Calculated properties

Formula  Space group  Case  Functional  Remark  Surface energy per unit area [J m-2]
HfIn2(010) slab  No. 65  13.5 Å film  r2SCAN+SOC  doubtful: it includes the strain energy of another functional's geometry  1.19
Au4Cu2Zn3(001) slab  No. 12  11.8 Å film  PET-OMAD-S (machine-learned potential)  -  0.97
CsCuF3  I4/mcm  (100) surface, 12.9 Å film  PET-MAD-S 1.6 (machine-learned potential)  -  0.31
Fr2PdBr6  Fm-3m  (111) surface, 12.4 Å film  PET-MAD-S 1.6+D3(BJ) (machine-learned potential)  -  0.21
CdHg4SSe4  I-4m2  (100) surface, 4.3 Å film  DFT-r2SCAN  -  0.19
Ti5Co7(10-10) slab  No. 164  8.2 Å film  DFT-r2SCAN  doubtful  2.48
TiPt2Zn2  C2/m  (001) surface, 13.3 Å film  r2SCAN+SOC  doubtful: it includes the strain energy of another functional's geometry  1.38
CdS (cadmium sulfide)  No. 160  (11-20) slab, 8.2 Å film  DFT-r2SCAN  -  0.44
Cs4CaF5(001) slab  No. 87  9.0 Å film  r2SCAN+SOC  -  0.22
NbIr(100) slab  No. 51  20.5 Å film  DFT-PBEsol  -  2.49
Ca2Pd6Sb(100) slab  No. 12  9.5 Å film  DFT (LDA)  doubtful: it includes the strain energy of another functional's geometry  1.45
MnIr3Al2  P-3m1  (10-10) surface, 7.3 Å film  DFT-PBEsol  -  2.66
RbMnSe2(100) slab  No. 119  3.9 Å film  vdW-DF-cx  doubtful: it includes the strain energy of another functional's geometry  0.54
Y2Hf2Ir3(10-11) slab  No. 166  11.7 Å film  MACE-MPA-0 (machine-learned potential)  -  1.49
InAlO3(100) slab  No. 62  5.2 Å film  MACE-MPA-0+D3(BJ) (machine-learned potential)  -  1.59
CaZnGe(11-20) slab  No. 194  4.2 Å film  r2SCAN+rVV10  -  1.19
Sc2TeSe(10-10) slab  No. 166  11.4 Å film  HISS  doubtful: it includes the strain energy of another functional's geometry  0.82
CoNi5  P2/m  (001) surface, 18.0 Å film  vdW-DF-cx  doubtful: it includes the strain energy of another functional's geometry  2.61
ScCuOS(11-20) slab  No. 166  9.0 Å film  DFT (LDA)  doubtful: it includes the strain energy of another functional's geometry  1.08
Ca4BiTe2I(100) slab  No. 139  15.8 Å film  DFT-PBEsol  -  0.35
Ag3Al  C2/m  (100) surface, 6.0 Å film  r2SCAN+SOC  doubtful: it includes the strain energy of another functional's geometry  1.11
V5Ir(010) slab  No. 65  18.7 Å film  PET-MAD-S 1.6 (machine-learned potential)  -  3.26
Sc2SiSe  R-3m  (11-20) surface, 3.8 Å film  BEEF-vdW  doubtful: it includes the strain energy of another functional's geometry  1.09
Hf4MoPd3(110) slab  No. 123  11.5 Å film  DFT-r2SCAN  -  1.84